Simulation summary

With rVV10, we obtain for a neutral Sn-on-Hf antisite in HfSnS2Te2 [P-3m1] (24-atom cell) a density of states within about 0.4 eV of the Fermi level of 0.315 states/eV per atom.

With DFT-PBEsol, we obtain for the Co2Cu5 (100) surface [Immm] (4.9 Å film) a surface energy of 2.1 J/m2.

Calculations on a Cu(V) center (site 1 of 3) in S8V5 [C2/m] (1 in 10) with MACE-MPA-0 (machine-learned potential) yield a substitution energy of 1.8 eV.

Calculations on the HgPd (001) surface [P213] (13.0 Å film) with MS-PBEl (remark: doubtful: it includes the strain energy of another functional's geometry) yield a surface energy of 0.6 J/m2.

Calculations on a La(Y) center in Ni3YZn2 [Cmmm] (1 in 6) with r2SCAN+SOC yield a density of states within about 0.4 eV of the Fermi level of 0.586 states/eV per atom.

With r2SCAN-L, we obtain for Ca2HfIr3 [P63/mmc] a density of states within about 0.4 eV of the Fermi level of 0.636 states/eV per atom.

With TM, we obtain for a neutral Vac(Al) center (next to 8 Pt) in Al4Pt2RhRu [P4mm] (32-atom cell) a density of states within about 0.4 eV of the Fermi level of 0.296 states/eV per atom.

Calculations on H6PtRb2 [Fm-3m] with DFT-r2SCAN yield a volume of 17 Å³/atom.

With MS0, we obtain for the CrTa3 (110) surface [P4/mmm] (6.7 Å film) a work function of 4.7 eV.

Calculations on Sb2Te2Se3 [C2/m] with r2SCAN+D3(BJ) yield a bulk modulus of 13 GPa.

Calculations on the (110) surface of MnFe2Ni [P4mm] (5.2 Å film) with DFT-r2SCAN yield a work function of 4.5 eV.

Calculations on EuIn4 [C2/m] with DFT-PBEsol yield a spin polarisation near the Fermi level of 35.30 % and a largest spin moment on one atom of 6.885 μB.

With DFT-HSE06, we obtain for the 2H-AlCuO2 (10-10) surface (12.3 Å film) an ionization energy of 5.5 eV.

Calculations on a neutral O(i) center in Au3Ba2Si [Pmm2] (24-atom cell, from the pure elements) with TM (remark: doubtful: it includes the strain energy of another functional's geometry) yield a defect formation energy of -4.2 eV.

Calculations on L21 Ni2SnZr with BEEF-vdW yield a density of states within about 0.2 eV of the Fermi level of 0.594 states/eV per atom and a mean Fermi velocity of 3.607 10⁵ m/s.

Calculations on the Ba4OP2 (110) surface [Cmce] (9.7 Å film) with HISS+SOC yield a theoretical band gap of 1.5 eV.